Crystal, Case, Method, Remark, Result
α-cristobalite SiO2(101) surface with 4.9 single silanol groups per nm², "band of the O-H stretch of OH bonded to Zn (one mode per cell) at the reacting site before the step Zn-O-H* + HfCl4 → Zn-O-HfCl3* + HCl (earlier: ZnMe2 binds at O-H and loses Me as CH4, then H2O replaces the grafted group's Me with OH, releasing CH4), slab model with a cell area of 1.6 nm²", r²SCAN+rVV10, such values missed their lab check in r2SCAN+rVV10, harmonic frequency 3827 cm^-1; band position with Morse anharmonic correction 3640 cm^-1; harmonic band position after H → D exchange 2786 cm^-1
(0001) surface of β-Si3N4 bearing 6.0 NH2 and 6.0 NH per square nanometer, "band of the antisymmetric N-H stretch of hydrogen-bonded NH2 bonded to Hf and Si (one mode per cell) at the reacting site after the step N-HfCl3* + N2H4 → N-HfCl2(NHNH2)* + HCl (earlier: HfCl4 binds at N-H and loses Cl as HCl), slab model with a cell area of 1.5 nm²", rev-vdW-DF2, such values missed their lab check in r2SCAN+rVV10; the product may have lower forms, harmonic frequency 3379 cm^-1
otherwise clean Si(001)-(2×1) surface, "band of the C-H stretch of CH bonded to three Si (one mode per cell) at the reacting site before the step Cl* + H* → HCl(g) (at the two atoms of one dimer (Si-Cl and C-H)), slab model with a cell area of 2.4 nm²", r²SCAN+rVV10, -, harmonic frequency 2998 cm^-1; band position with Morse anharmonic correction 2865 cm^-1; harmonic band position after H → D exchange 2200 cm^-1
clean (0001) surface of ruthenium, "band of the in-plane vibration of H bonded to three Ru (2 modes per cell) at the reacting site after the step Pt(MeCp)Me3 → C9H15Pt* + H* (Pt(MeCp)Me3 dissociates at a C-H bond of the ring's methyl), slab model with a cell area of 1.0 nm²", r²SCAN+rVV10, such values missed their lab check in r2SCAN+rVV10; the product may have lower forms, harmonic band position averaged over modes with intensities as weights 727 cm^-1; harmonic band position after H → D exchange 514 cm^-1